Formula, Symmetry, Functional, Remark, Result
Sr3AlAs3, "Cmce, #64", r2SCAN+rVV10 with HSE06 band edges, -, p-type limit of EF − EV -0.21 eV; n-type doping limit below the CBM -0.05 eV
Dy2OS2, "Pnma, #62", r2SCAN with HSE06 band edges, -, p-type limit of EF − EV 0.42 eV; n-type doping limit below the CBM -0.44 eV
ordered Mg0.5Zn0.5Se, "Pmn2_1, #31", r2SCAN+rVV10 with HSE06 band edges, -, p-type limit of EF − EV -0.07 eV; n-type doping limit below the CBM -0.08 eV
magnesium sulfide, "F-43m, #216", r2SCAN with HSE06 band edges, -, p-type limit of EF − EV 0.51 eV; n-type doping limit below the CBM -0.60 eV
ordered W0.5Mo0.5Se2, "P-6m2, #187", r2SCAN+rVV10 with HSE06 band edges, only lower bounds, p-type limit of EF − EV -1.64 eV; n-type doping limit below the CBM -1.01 eV
Li3TlTiS4, "P-43m, #215", r2SCAN+rVV10 with HSE06 band edges, -, p-type limit of EF − EV 1.27 eV; n-type doping limit below the CBM 0.82 eV
orthorhombic perovskite lanthanum gallate, -, r2SCAN with HSE06 band edges, -, p-type limit of EF − EV 1.09 eV; n-type doping limit below the CBM 1.11 eV
Ca2V2O7, C2/m, r2SCAN with HSE06 band edges, only lower bounds, p-type limit of EF − EV 1.87 eV; n-type doping limit below the CBM -0.06 eV
LaBiCu2O2S2, "P4mm, #99", r2SCAN with HSE06 band edges, only lower bounds, p-type limit of EF − EV -0.14 eV; n-type doping limit below the CBM 0.38 eV
YSbS3, "P2_1/m, #11", r2SCAN+rVV10 with HSE06 band edges, -, p-type limit of EF − EV -0.06 eV; n-type doping limit below the CBM 0.18 eV
TeSe5, C2, r2SCAN+rVV10 with HSE06 band edges, -, p-type limit of EF − EV -0.31 eV
CuAlSeS, "I2_12_12_1, #24", r2SCAN with HSE06 band edges, -, p-type limit of EF − EV -0.13 eV; n-type doping limit below the CBM 1.21 eV